{"formula": "hexagonal Os1 Re7", "sg": "P-6m2", "xc": "WC", "remark": "doubtful: it includes the strain energy of another functional's geometry", "mixing energy relative to Re and Os in the P63/mmc structure [meV atom⁻¹]": -31.20}
{"formula": "orthorhombic Os1 Re1", "sg": "Pmma", "xc": "WC", "remark": "doubtful: it includes the strain energy of another functional's geometry", "mixing energy relative to Re and Os in the P63/mmc structure [meV atom⁻¹]": -94.95}